Task: estimate the DFT (r2SCAN) result for Ta$_2$NbN$_3$ (Amm2).
Answer: lattice constant a 2.885 Å, b lattice parameter 2.944 Å and cell length c 15.30 Å

Q: What does DFT (PBE) give for In$_4$AsN$_3$ (P-43m)?
A: The lattice constant a is 5.334 Å.

Task: estimate the DFT (PBEsol) result for the point defect Bi$_\text{Si}$ (next to 8 Ni and 3 Pt) in Pt$_3$Ni$_5$Si$_4$ (P3m1) (8.33% Bi-doped).
Answer: lattice constant a 3.912 Å, cell length c 11.68 Å, average distance from the dopant site to its 11 nearest neighbors 2.750 Å and relative change in mean atomic volume 4.997 %

Task: estimate the DFT (LDA) result for NbWB$_2$ (Amm2).
Answer: lattice constant a 3.095 Å, b lattice parameter 3.200 Å, cell length c 8.521 Å, theoretical density 11.74 g/cm³, mean NN distance 2.096 Å and smallest interatomic separation 1.849 Å

Task: estimate the DFT (PBE) result for the point defect Ag$_\text{Cu}$ in copper gallium ditelluride (R-3m) (on 1 of 7 sublattice sites).
Answer: lattice constant a 4.058 Å, cell length c 19.74 Å, average distance from the dopant site to its 6 nearest neighbors 2.902 Å and relative change in mean atomic volume 1.346 %

Q: What does PBE+D3(BJ) give for Br substituting for S in Ga4TeSSe2 (P3m1) (1 in 4)?
A: The lattice constant a is 3.856 Å, the cell length c is 15.82 Å, the average distance from the dopant site to its 3 nearest neighbors is 2.687 Å and the relative change in mean atomic volume is 1.861 %.

Q: What does DFT (PBE) give for the point defect In$_\text{Sn}$ (next to 4 Hf, 4 Ni and 2 Ti) in ordered Hf$_{0.5}$Ti$_{0.5}$NiSn (Pmn2$_1$) (on 1 of 8 sublattice sites)?
A: The lattice constant a is 4.279 Å, the b lattice parameter is 8.535 Å, the cell length c is 6.057 Å, the average distance from the dopant site to its 10 nearest neighbors is 2.870 Å and the relative change in mean atomic volume is 0.320 %.

Q: What does DFT (PBE) give for calcium carbodiimide (R-3m)?
A: The lattice constant a is 3.716 Å, the cell length c is 14.86 Å, the theoretical density is 2.245 g/cm³, the mean NN distance is 1.547 Å and the smallest interatomic separation is 1.237 Å.
When CaCN2 (R-3m) is measured, a = 3.67, c = 14.85 Å (CsCl2I type) and the density is 2.29 g/cm³ (given as specific gravity).

Task: estimate the DFT (PBE) result for the point defect Sb$_\text{Si}$ in ordered Ge$_{0.5}$Si$_{0.5}$O$_2$ (P2$_1$/c) (25% Sb-doped).
Answer: lattice constant a 5.326 Å, b lattice parameter 4.468 Å, cell length c 5.326 Å, average distance from the dopant site to its 6 nearest neighbors 2.034 Å and relative change in mean atomic volume 8.739 %

Task: estimate the rVV10 result for a vanadium dopant on a W site (site 2 of 2) in ordered W$_{0.75}$Mo$_{0.25}$Se$_2$ (Imm2) (on 1 of 6 sublattice sites).
Answer: lattice constant a 3.361 Å, b lattice parameter 26.09 Å, cell length c 5.822 Å, average distance from the dopant site to its 6 nearest neighbors 2.526 Å and relative change in mean atomic volume -0.468 %

Q: What does DFT (PBEsol) give for the point defect Zn$_\text{Ga}$ (site 2 of 4) in ordered In$_{0.2}$Ga$_{0.8}$Sb (Cm) (on 1 of 12 sublattice sites)?
A: The lattice constant a is 14.52 Å, the b lattice parameter is 4.350 Å, the cell length c is 10.71 Å, the average distance from the dopant site to its 4 nearest neighbors is 2.605 Å and the relative change in mean atomic volume is -0.708 %.

Q: What does DFT (PBE) give for C substituting for N (site 1 of 4) in GeSi2N4 (P21/m) (6.25% C)?
A: The lattice constant a is 7.873 Å, the b lattice parameter is 2.988 Å, the cell length c is 7.914 Å, the average distance from the dopant site to its 3 nearest neighbors is 1.854 Å and the relative change in mean atomic volume is 1.350 %.

Q: What does DFT (r2SCAN) give for C substituting for N (next to 2 Ge and 2 Si) in Ge3Si3N8 (R-3m) (1 in 16)?
A: The lattice constant a is 5.674 Å, the cell length c is 13.90 Å, the average distance from the dopant site to its 4 nearest neighbors is 1.951 Å and the relative change in mean atomic volume is 1.084 %.

Task: estimate the PBE+D3(BJ) result for InVSe$_4$ (Pmn2$_1$).
Answer: lattice constant a 3.465 Å, b lattice parameter 6.749 Å, cell length c 11.30 Å, theoretical density 6.054 g/cm³, mean NN distance 2.512 Å and mean interlayer d-spacing 5.648 Å

Task: estimate the DFT (PBE) result for the point defect Bi$_\text{Sn}$ in ordered Ge$_{1.5}$SnSi$_{0.5}$N$_4$ (R-3m) (on 1 of 4 sublattice sites).
Answer: lattice constant a 6.092 Å, cell length c 14.78 Å, average distance from the dopant site to its 4 nearest neighbors 2.176 Å and relative change in mean atomic volume 2.517 %

Task: estimate the DFT (PBEsol) result for WNiSi (Amm2).
Answer: lattice constant a 7.599 Å, b lattice parameter 4.798 Å and cell length c 8.018 Å

Q: What does DFT (PBEsol) give for the point defect Al$_\text{Cr}$ in a sheet of GeCrTe$_3$ (on 1 of 6 sublattice sites)?
A: The lattice constant a is 6.810 Å, the thickness t measured between outermost atomic centres is 3.476 Å, the average distance from the dopant site to its 6 nearest neighbors is 2.802 Å and the per-atom area change ΔA/A$_0$ is 0.334 %.

Q: What does DFT (PBEsol) give for P substituting for Se (site 5 of 6) in Mg3Cd2ZnSe6 (Cm) (5.56% P)?
A: The lattice constant a is 15.39 Å, the b lattice parameter is 4.207 Å, the cell length c is 10.03 Å, the average distance from the dopant site to its 4 nearest neighbors is 2.496 Å and the relative change in mean atomic volume is -0.463 %.

Q: What does DFT (PBE) give for the point defect Ag$_\text{Mg}$ (site 3 of 3) in ordered Mg$_{0.5}$Zn$_{0.5}$O (P3m1) (11.1% Ag-doped)?
A: The lattice constant a is 3.312 Å, the cell length c is 15.80 Å, the average distance from the dopant site to its 4 nearest neighbors is 2.234 Å and the relative change in mean atomic volume is 1.786 %.

Task: estimate the DFT (PBE) result for YSc$_2$N$_3$ (Pmmm).
Answer: lattice constant a 3.291 Å, b lattice parameter 4.666 Å, cell length c 9.892 Å, theoretical density 4.828 g/cm³, mean NN distance 2.302 Å and average distance from Sc to its 6 nearest neighbors 2.318 Å

Task: estimate the DFT (r2SCAN) result for Hf2CSi (Imm2).
Answer: lattice constant a 3.106 Å, b lattice parameter 7.551 Å, cell length c 4.954 Å, theoretical density 11.35 g/cm³, mean NN distance 2.242 Å and smallest interatomic separation 2.029 Å

Q: What does PBE+D3(BJ) give for the point defect Si$_\text{Ga}$ (site 3 of 4) in ordered GaSe$_{0.75}$S$_{0.25}$ (P3m1) (6.25% Si-doped)?
A: The lattice constant a is 3.739 Å, the cell length c is 15.70 Å, the average distance from the dopant site to its 4 nearest neighbors is 2.390 Å and the relative change in mean atomic volume is -0.655 %.

Task: estimate the DFT (PBE) result for the point defect Cd$_\text{Al}$ (site 3 of 3) in ordered In$_{0.5}$Al$_{0.5}$N (Cm) (16.7% Cd-doped).
Answer: lattice constant a 11.15 Å, b lattice parameter 3.369 Å, cell length c 9.560 Å, average distance from the dopant site to its 4 nearest neighbors 2.249 Å and relative change in mean atomic volume 3.583 %

Task: estimate the PBE+D3(BJ) result for the point defect As$_\text{Te}$ in ordered GaTe$_{0.5}$Se$_{0.5}$ (R3m) (ε$_{biaxial}$ = -1%, strain plane (0001) in the ordered-cell basis, doping level 1/7).
Answer: lattice constant a 3.899 Å, cell length c 24.06 Å, average distance from the dopant site to its 3 nearest neighbors 2.438 Å and relative change in mean atomic volume -1.764 %